First-principles data

According to DFT (LDA), La2AgSn in Fm-3m, No. 225 has a theoretical electronic band gap of 0.00 eV.
At the DFT-PBEsol level, Hf2MnN in Cmcm, No. 63 shows a theoretical electronic band gap of 0.00 eV.
According to HSEsol, Ag2GeTe2S in Cmc2_1, No. 36 has a theoretical electronic band gap of 0.69 eV.
At the hybrid DFT (HSE06) level, Hg3CdSe2Te2 in Pmm2 shows a theoretical electronic band gap of 0.22 eV.
At the DD-r2SCANH level, KScSe2 in R-3m shows a theoretical electronic band gap of 2.83 eV.
At the DFT (r2SCAN) level, MoPd4 in I4/m (+1% biaxial strain in the (001) plane) shows a theoretical electronic band gap of 0.00 eV.
At the hybrid DFT (HSE06) level, GeNb3C3Sn in Pmm2 (+1% biaxial strain in the (001) plane) shows a theoretical electronic band gap of 0.00 eV.
In experiments on TlInTe2 (I4/mcm) at ambient pressure, the band gap is 0.86 eV (indirect). According to hybrid DFT (HSE06), tetragonal thallium indium telluride (pressure: 3 GPa) has a theoretical electronic band gap of 0.57 eV.